Computed values

| crystal | symmetry | case | theory | conduction band minimum below the vacuum level [eV] |
|---|---|---|---|---|
| Sr3AsSb | Pmmn | (100) surface, 7.1 Å film | HSE06 | 3.48 |